First-principles data

[r2SCAN meta-GGA] RhAgS₂ (space group R3m): formation energy = -0.43 eV atom⁻¹
[r2SCAN meta-GGA] Sr₅S₄Te (space group I4/m): formation energy = -2.35 eV atom⁻¹